- Ba₃CaO₈Ti₂ (P3̄m1): DFT-r2SCAN (remark: has imaginary modes) most imaginary phonon frequency -79 cm-1, highest phonon frequency 896 cm-1, highest longitudinal phonon frequency at gamma 896 cm-1